First-principles data

Crystal & Space group & Method & Relative energy taking the P4/nmm atomic ordering with 17% unlike-species pairs as zero [meV/atom] \\
\hline
CoIr & P4mm & PET-OMat-S (machine-learned potential) & -1.902 \\